Computed values

formula & case & method & remark & result \\
\hline
m-HfO$_{2}$ & Nb–Y defect pair (Nb$_\text{Hf}$–Y$_\text{Hf}$), charge +1, spin 1/2, about C1 symmetry, nucleus: O with 3 Hf at 2.06 to 2.17 Å, 2.62 Å from the atom with the most spin & r2SCAN on HSE06 geometries & in a test radical the isotropic part was over 25% off the all-electron value & ¹⁷O Fermi contact term -20.2 MHz; uniaxial hyperfine constant b of the oxygen-17 nucleus (A∥ = a + 2b) -18.8 MHz \\
bare Si(100) surface, p(2×2) buckled-dimer reconstruction & reaction AlMe2* → AlMe* + Me* (further dissociation; following AlMe3 → AlMe2* + Me*; the grafted Al is bonded to two Si of the surface), 1.18 nm² supercell & transition-state theory on RPBE//r2SCAN+rVV10 & not checked against measurements & base-10 logarithm of the rate constant in s⁻¹ for crossing the activation barrier at 100 °C 4.4; base-10 logarithm of the rate constant in s⁻¹ for crossing the activation barrier at 200 °C 6.2; base-10 logarithm of the rate constant in s⁻¹ for crossing the activation barrier at 300 °C 7.4; base-10 logarithm of the rate constant in s⁻¹ for crossing the activation barrier at 400 °C 8.2 \\